First-principles data

Task: estimate the DD-RSH-CAM result for rock salt zinc oxide (+0.75% isotropic strain within the (110) plane).
Answer: calculated band gap E<sub>g</sub> 3.6 eV
Measurements on unstrained ZnO (P63mc) find a band gap of 3.2 eV (300 K).